First-principles data

[PET-MAD-S 1.6 (machine-learned potential)] rhombohedral ordered PbS0.6Te0.4 in R-3m (remark: without LO-TO splitting): highest-frequency Γ mode without LO–TO splitting = 231 cm^-1